SCAN gives Ag4Zn2Si2Se3S5 (P1) (remark: doubtful: it includes the strain energy of another functional's geometry) an energy of mixing from Ag2ZnSiS4 and Ag2ZnSiSe4 in the Pmn21 structure of 0.130 meV/atom.

HSE06 gives Ag2ZnSiSe2S2 (Pc) (remark: doubtful: it includes the strain energy of another functional's geometry) an energy of mixing from Ag2ZnSiS4 and Ag2ZnSiSe4 in the Pmn21 structure of 1.564 meV/atom.